DFT results

Q: What does r2SCAN give for monoclinic As₃Ga₅Te₃ (space group #8) (temperature: 750)?
A: The c-axis phonon thermal conductivity κph at T = 750 K (Boltzmann transport equation, r²SCAN meta-GGA) is 3.19 W/(m·K).